[r2SCAN+U] SrV₄O₉ (P4/n, no. 85): energy to create one oxygen vacancy on a crystal facet = 5.01 eV
[r2SCAN+U] orthorhombic yttrium tungstate, element: O: energy to create one oxygen vacancy on a crystal facet = 4.29 eV
[r²SCAN] CaAl4O7 (C2/c): energy to create one oxygen vacancy on a crystal facet = 6.24 eV
[r²SCAN] Sr₂Ir₃O₈ (C2/m, no. 12): energy to create one oxygen vacancy on a crystal facet = 2.88 eV
[r2SCAN+U with 0 eV on W] hübnerite (manganese tungstate), element: O, face: (0 1 0), u: W 0: energy to create one oxygen vacancy on a crystal facet = 5.32 eV
[r2SCAN+U] Y₃VO₆ (R3̄, no. 148), element: O, face: (1 1 3): energy to create one oxygen vacancy on a crystal facet = 5.15 eV
[r²SCAN] LiScSiO₄ (Pnma, no. 62): energy to create one oxygen vacancy on a crystal facet = 5.72 eV
[r2SCAN+U with 0 eV on V] IrV₃O₉ (C2/c, no. 15), element: O, u: V 0: energy to create one oxygen vacancy on a crystal facet = 1.96 eV
[r²SCAN] CaLaCrVO₆ (Pc, no. 7): energy to create one oxygen vacancy on a crystal facet = 3.82 eV
[r²SCAN] MgTeO₄ (P2₁/c, no. 14), element: O: energy to create one oxygen vacancy on a crystal facet = 0.57 eV
[r²SCAN] PbTi₂O₆ (C2/m, no. 12): energy to create one oxygen vacancy on a crystal facet = 0.18 eV
[r²SCAN] Ba₃SnO₄ (Pmn2₁, no. 31): energy to create one oxygen vacancy on a crystal facet = 4.20 eV